DFT results

Within r²SCAN+rVV10, the etch step HF(g) → F (on 1 Zr) + H (on 1 O) (HF splitting its H-F bond, starting over Zr and O) on hydroxylated m-ZrO2(001), bridging OH 7.5 nm⁻² (1.07 nm² surface cell) is found to have a HOMO level of the slab before the etch step (E_vac = 0) of -7.10 eV, a slab LUMO energy vs. vacuum before the reaction step of -2.71 eV and a change in surface-normal dipole per cell with products adsorbed vs. the pre-reaction surface (outward positive) of -0.03 e Å.
A Ga atom (bonded to 5 O; to 4 O without the defect; 3.82 Å from the defect) at interstitial H (charge -1; as a hydroxyl; nearest metals Zn at 2.6 Å, Ga at 2.6 Å, Zn at 2.7 Å, Zn at 2.8 Å and Ga at 2.9 Å) in amorphous oxide of Ga and Zn in the atomic ratio 1:1 was studied in LAK on r²SCAN geometries (remark: such values missed their lab check; a learned potential made the glass; metals trap two of the electrons), where its ⁷¹Ga quadrupole coupling constant (C_Q) equals 16.6 MHz.
Within harmonic transition-state theory on RPBE//rev-vdW-DF2, the formation of Al(CH3)2* and Cl* from Al(CH3)2Cl* on the Al/Co-terminated CoAl(110) slab with CH3 preadsorbed at a surface density of 6.6 nm⁻² (surface cell area 0.91 nm²) (remark: the layer rearranges into a higher form than its reference, and a lower one may exist; an adsorbed state may be short-lived; the barrier may be too high, as the path starts above the reactants' lowest state; the saddle has no imaginary mode on a rigid slab) is found to have a log10 kb (s⁻¹ per site, unit coverages) at 300 °C of 5.0.
diffusion of the pair of substitutional Sn and a vacancy on Ni sites along the Σ5 (310)[001] symmetric tilt grain boundary in CsCl-type NiAl was studied in r2SCAN (remark: not checked against measurements), where its segregation energy referenced to the identical defect in bulk NiAl (negative values favor segregation) equals -2.87 eV.
An O atom (bonded to 3 In; to 3 In and 1 Ga without the defect; 2.39 Å from the defect) at interstitial H (charge +1; as a hydroxyl; nearest metals Ga at 2.5 Å, In at 2.5 Å, In at 2.6 Å, In at 2.6 Å and In at 3.1 Å) in amorphous oxide of In and Ga in the atomic ratio 3:1 was studied in HSE06 on r²SCAN geometries (remark: such values missed their lab check; a learned potential made the glass), where its ¹⁷O NMR quadrupolar coupling parameter C_Q equals 4.04 MHz.
SiH2CH3/iPr-amd-covered CoSi2(111) (Si-terminated, 1.3 iPr-amd/nm²) (1.49 nm² cell, iPr-amd: N,N'-diisopropylacetamidinate) was studied in optB88-vdW//rev-vdW-DF2 (remark: the same calculation in rev-vdW-DF2 missed its lab check on clean surfaces; the clean surface's cell may differ in width), where its ΔE_ads relative to the clean surface (positive = weaker adsorption) equals 0.24 eV.
Within LAK on r²SCAN geometries, an O atom (bonded to 2 Ga and 1 Zn; 3.63 Å from the defect) at an O vacancy holding two H (charge 0; as two H on metals; the missing O was bonded to 2 In, 1 Ga and 1 Zn; nearest metals In at 2.0 Å, Ga at 2.3 Å, Zn at 2.6 Å, In at 2.6 Å and Zn at 3.5 Å) in low-density non-crystalline InGaZnO4 (mass density 4.75 g/cm³) (remark: such values missed their lab check; a learned potential made the glass; includes a lasting rearrangement of the glass) is found to have a ¹⁷O NMR quadrupolar coupling parameter C_Q of 4.91 MHz.
Within r²SCAN+rVV10, the etch step (*N)2(*NH)SiF + HF(g) → (*N)2SiF2···*NH2 (HF adding across the Si-N back bond (to *NH)) on (0001)-oriented β-Si3N4 covered by OH and NH species at respective areal densities of 6.0 and 6.0 per nm² (1.50 nm² surface cell) (remark: not checked against measurements; the surface is metastable, as it has a lower form) is found to have an adsorption energy of the pre-reaction complex (negative if exothermic) of -0.63 eV.